Formula, Space group, System, Method, Remark, Result
molybdenum adatom on a free-standing trigonal-prismatic (2H) MoTe2 monolayer, -, -, r²SCAN+rVV10 + SOC, the same atoms are lower as another defect; such values missed their lab check, (+/0) CTL above the VBM 0.45 eV; (+/0) CTL below the CBM 0.58 eV; CTL (+1/0) w.r.t. vacuum -4.49 eV; (0/-) CTL above the VBM 1.30 eV; (0/-) CTL below the CBM -0.26 eV; CTL (0/-1) w.r.t. vacuum -3.64 eV
adsorbed iridium cluster of 5 atoms on single-layer WSe2, -, "lowest form found, unreacted with the surface", PBEsol, the same calculation in r2SCAN+rVV10 missed its lab check; rests on an intact structure that is metastable against reacting with the surface, energy to split into supported clusters of 3 and 2 atoms 4.57 eV
unimolecular decomposition of GaClI(g) to GaI(g) and Cl(g), -, -, B2GP-PLYP-D3(BJ)//ωB97X-D3(BJ), not checked against measurements, bond dissociation energy (BDE) at 0 K 2.18 eV
"acetylacetone (enol) adsorbed on bare TiN(111), ending in Ti", -, "coverage 1.08 per nm², intact", r²SCAN+rVV10, "may include a change of the slab's magnetic state; the slab's magnetism is unchecked; the slab's magnetism is probably much exaggerated; at best metastable, as a reacted form is lower in r2SCAN+rVV10", shortest C(adsorbate)-Ti(surface) bond length 2.18 Å; shortest O(adsorbate)-Ti(surface) bond length 2.05 Å; shortest H(adsorbate)-Ti(surface) bond length 2.19 Å; largest change in C–O bond distance upon adsorption 0.215 Å; largest Δr(C–C) upon adsorption 0.126 Å; largest change in O–H bond distance upon adsorption -0.062 Å
α-cristobalite SiO2(101) with 4.9 single silanols per nm², -, "reaction O-GaMe2* + O → O-GaMe(CH2)* + OH (hydrogen abstraction by a radical; following O-H* + GaMe3 → O-GaMe2* + CH4; the grafted Ga is bonded to one O and one OH of the surface), 1.63 nm² cell", r²SCAN+rVV10, no other adsorption site was searched, ΔZPE of adsorption prior to reaction 0.03 eV
CdZr2, "I4/mmm, No. 139", r2SCAN structure, r²SCAN + SOC, -, "ballistic-limit conductance per cross-sectional area, current crossing the (001) plane 0.438 ×10¹⁵ S/m²; ballistic-limit conductance per cross-sectional area, current crossing the (100) plane 0.598 ×10¹⁵ S/m²; ballistic-limit conductance per cross-sectional area, current crossing the (110) plane 0.623 ×10¹⁵ S/m²; ballistic-limit conductance per cross-sectional area, current crossing the (101) plane 0.597 ×10¹⁵ S/m²; ballistic-limit conductance per cross-sectional area, current crossing the (111) plane 0.624 ×10¹⁵ S/m²"
(-111) facet of monoclinic HfO2 hydroxylated to 2.3 terminal and 2.3 bridging OH sites per nm², -, "gain peak (mostly the O-C stretch of CH3 bonded to O) in the infrared difference spectrum (after less before, reacting groups only, field normal to the surface, 20 cm-1 line width) of the step O-H* + Hf(OMe)4 → O-Hf(OMe)3* + MeOH, 1.3 nm² cell", r²SCAN+rVV10, not checked against measurements; the product may have lower forms, infrared intensity per cell of a single line as high as the gain peak 320 km/mol
interstitial H near the interface of amorphous Al2O3 on amorphous In3GaZn2O8, -, "2.8 Å into the amorphous In3GaZn2O8 from interface 1, bonded to 1 O at charge +1, bonded to 1 In + 1 Zn at charge -1", HSE06, one site in one model; one charge is only metastable; the glass itself may hold the carrier; its depth differs with its charge; this method missed its lab check; includes rebonding, ΔQ (+1/-1) 11.4 amu^½ Å
adsorbed CH2CHC(O)CHCHCCH on Mo(110), -, -, optB88-vdW//rev-vdW-DF2, the same calculation in rev-vdW-DF2 missed its lab check, adsorption energy E_ads (negative = bound) -6.94 eV; formation energy w.r.t. CH4(g) + H2O(g) + H2(g) 4.45 eV
gaseous ZnCl(py), -, name: chloro(pyridine)zinc, ωB97M-V//ωB97X-D3(BJ), not checked against measurements, adiabatic EA with the anion optimized to a complex of weakly interacting fragments 1.82 eV
hydroxylated m-ZrO2(-111) with 4.5 bridging OH/nm², -, "reaction HfI4 → HfI3* + I*, 1.33 nm² cell", ωB97M-V//r²SCAN+rVV10, not checked against measurements, energy change of reaction from isolated reactants to adsorbed products -3.70 eV
wurtzite AlN containing 8.33 at.% boron relative to total cations, -, "(0001) film at -3% biaxial strain, one quasi-random Al44B4N48 cell, single domain", PBEsol, the same calculation in r2SCAN+rVV10 missed its lab check, "substrate-clamped piezoelectric constant d33,f in the out-of-plane direction 1.96 pm/V"